Calculated properties

RPBE//rev-vdW-DF2 run on the reaction SiClCH3* → CH3* + SiCl* on Si-terminated C54-TiSi2(111) (remark: not checked against measurements) finished: reaction energy (each species adsorbed separately) = 0.53 eV
RPBE//rev-vdW-DF2 run on formation of adsorbed Cp and H from adsorbed cyclopentadiene on the Al3Ti(110) slab terminated by aluminum (remark: not checked against measurements) finished: reaction energy (each species adsorbed separately) = -0.06 eV
ωB97M-V//r²SCAN+rVV10 with a CCSD(T) cluster correction run on amorphous SiO2 surface with an OH density of 4.1 nm⁻², reaction O-H* + O-SiCl3* → (O)2SiCl2* + HCl (later ligand exchange; following O-H* + SiCl4 → O-SiCl3* + HCl; the grafted Si is bonded to one O of the surface), slab model with a 1.45 nm² lateral cell (remark: not checked against measurements; one patch of a glass that a learned potential made) finished: reaction energy (to the separated products) = 0.26 eV, reaction energy (to the adsorbed products, before desorption) = 0.05 eV, desorption energy of the gaseous product = 0.21 eV
RPBE//rev-vdW-DF2 run on elementary step CCCHCC* → CHCC* + C2* on RhAl(110) with mixed Al/Rh termination (remark: not checked against measurements) finished: reaction energy (each species adsorbed separately) = 0.91 eV
r²SCAN+rVV10//rev-vdW-DF2 run on the reaction Ru(EtCp)(dmpd)* + H* → Ru(EtCp)* + Hdmpd* on Ru(10-11), Hdmpd: 2,4-dimethyl-1,3-pentadiene, dmpd: 2,4-dimethylpentadienyl (remark: this method puts whole depositions too far uphill) finished: reaction energy (each species adsorbed separately) = -2.90 eV
r²SCAN+rVV10 run on amorphous MoO3 with 4.1 OH per nm² (a model of molybdenum's native oxide), reaction Hf(OiPr)4 → Hf(OiPr)3* + OiPr* (Hf(OiPr)4 = tetraisopropoxohafnium), 1.46 nm² cell (remark: not checked against measurements; one patch of a glass that a learned potential made) finished: reaction energy (from the separated reactants to the adsorbed products) = -2.09 eV
RPBE//rev-vdW-DF2 run on CH3F(ads) → CH3(ads) + F(ads) on CoSi(100) with mixed Co/Si termination (remark: not checked against measurements) finished: reaction energy (each species adsorbed separately) = -1.60 eV
rev-vdW-DF2 run on the reaction CH3CH2CH* → CH3CH2C* + H* on Al-terminated θ-CuAl2(001) (remark: not checked against measurements) finished: reaction energy (each species adsorbed separately) = 0.39 eV
RPBE//r²SCAN+rVV10 run on clean (110) surface of Mo, reaction WCl5 → WCl4* + Cl* (dissociative adsorption), slab model with a 1.12 nm² lateral cell (remark: not checked against measurements) finished: reaction energy (from the separated reactants to the product) = -3.90 eV, reaction energy (from the separated reactants to the product, at the best site found) = -4.56 eV
rev-vdW-DF2 run on the reaction CH3C(N)N* → CH3CN* + N* on Al/Co-terminated CoAl(110) (remark: not checked against measurements) finished: reaction energy (each species adsorbed separately) = -0.44 eV
optB88-vdW//rev-vdW-DF2 run on reaction CF3C(O)2CHC(CF3)O* → hfac* + O* on Ir(111), hfac: hexafluoroacetylacetonate (remark: not checked against measurements) finished: reaction energy (each species adsorbed separately) = -0.14 eV
RPBE//r²SCAN+rVV10 run on otherwise clean Si0.5Ge0.5(001)-2×1, strained to the lattice of Si (−2.0%), reaction BH2* → BH* + H* (decomposition of an adsorbed fragment; the group's H moves to a surface Si atom that is three or more bonds from its site, and its B atom bonds to a surface Si atom that is two bonds from its site) at the two atoms of one dimer (Si-BH2 and Si-H), 2.36 nm² cell (remark: not checked against measurements; a state with two lone dangling bonds may have a lower, spin-polarized form; one random arrangement of the alloy; the surface rearranged as it relaxed) finished: reaction energy = 0.02 eV
rev-vdW-DF2 run on reaction of adsorbed cyclo[CCH(O)CHCHCHCH] with adsorbed O to adsorbed cyclo[CCCH(O)CHCHCH] and OH on Rh(211) (remark: not checked against measurements) finished: reaction energy (each species adsorbed separately) = -0.22 eV
RPBE//r²SCAN+rVV10 run on Pt(111) with 0.9×10¹⁴ cm⁻² Cl adsorbed on the terrace, etch step *PtCl + *Cl → PtCl2(g) (the Pt is an adatom, and takes Cl from the terrace), periodic surface cell, 1.07 nm² in area (remark: not checked against measurements; its electronic state is in doubt; the open-shell product is less sure) finished: reaction energy (to the separated products) = 1.83 eV, desorption energy of the gaseous product = 1.83 eV, desorption energy of the gaseous product (from its lowest adsorbed form found) = 1.86 eV
r²SCAN+rVV10//rev-vdW-DF2 run on AlHI(ads) → AlI(ads) + H(ads) on NiAl(110) with mixed Al/Ni termination (remark: this method puts whole depositions too far uphill) finished: reaction energy (each species adsorbed separately) = -0.21 eV
r²SCAN+rVV10//rev-vdW-DF2 run on O-transfer step from adsorbed CH2CHCH2O to the Co(0001) surface, CH2CHCH2O* → CH2CHCH2* + O* (remark: not checked against measurements) finished: reaction energy (each species adsorbed separately) = -0.89 eV
rev-vdW-DF2 run on Si3H8* dissociation to SiH3SiH2* and SiH3* on the Si-terminated TaSi2(10-12) surface at a precoverage of 9.2 Cl nm⁻², slab area 1.53 × 10⁻¹⁴ cm² per cell (remark: not checked against measurements; the surface itself rearranges; it may split as it lands; the layer rearranges into a higher form than its reference, and a lower one may exist; may include a further rebuilding of the surface; the layer is metastable) finished: reaction energy (each species adsorbed separately) = 1.38 eV
RPBE//rev-vdW-DF2 run on the reaction Ti(NH3)* → Ti(NH2)* + H* on N/Ti-terminated TiN(100) (remark: this method puts whole depositions too far uphill) finished: reaction energy (each species adsorbed separately) = -0.27 eV
rev-vdW-DF2 run on MoF* + * → Mo* + F* on Si-terminated Mo5Si3(110), with * a surface site (remark: this method puts whole depositions too far uphill) finished: reaction energy (each species adsorbed separately) = 0.84 eV
optB88-vdW//rev-vdW-DF2 run on MoI4* + H* -> MoI3* + HI* step on the Si-terminated tetragonal MoSi2(112) slab (remark: this method puts whole depositions too far uphill) finished: reaction energy (each species adsorbed separately) = 0.02 eV
rev-vdW-DF2 run on reaction Ta((CH3)3CN)(N(CH3)2)2(NH3)* → Ta((CH3)3CN)(N(CH3)2)2* + NH3* on N-terminated ε-TaN(10-11) (remark: this method puts whole depositions too far uphill) finished: reaction energy (each species adsorbed separately) = -1.35 eV
rev-vdW-DF2 run on Al(C2H5)3* + TaCl5* -> Al(C2H5)3Cl* + TaCl4* on Al-terminated Al3Ta (110) (remark: this method puts whole depositions too far uphill; the program warned about an electronic state) finished: reaction energy (each species adsorbed separately) = -0.67 eV
rev-vdW-DF2//r²SCAN+rVV10 run on amorphous Al2O3 surface with an OH density of 7.2 nm⁻², reaction Mo(MeCp)(CO)2(NO) → Mo(MeCp)(CO)(NO)* + CO (Mo(MeCp)(CO)2(NO) = dicarbonyl(methylcyclopentadienyl)(nitrosyl)molybdenum) at a full inhibitor layer of acetylacetone (enol) (bound by Hacac + OH* → C5H7O2* + H2O; 3.6 per nm²), 1.11 nm² of surface per supercell (remark: not checked against measurements; a surface atom is drawn up, over an unknown barrier; one patch of a glass that a learned potential made; the slab has a lower form) finished: reaction energy (from the separated reactants to the adsorbed products) = 1.43 eV, reaction energy (from the separated reactants to the separated products) = 1.57 eV
rev-vdW-DF2//r²SCAN+rVV10 run on a-Si3N4 with an areal density of 4.3 per nm² for NH2 and 4.3 per nm² for NH, reaction N-H* + MoO2Cl2 → N-MoO2Cl* + HCl at a full inhibitor layer of CF3C2H4SH (bound by CF3C2H4SH + NH2* → C3H4SF3* + NH3; 3.4 per nm²), 1.16 nm² of surface per supercell (remark: not checked against measurements; its edge-sharing tetrahedra may be unusually reactive; one patch of a glass that a learned potential made; the separated products may be too high; the slab has a lower form) finished: reaction energy (from the separated reactants to the separated products) = 1.03 eV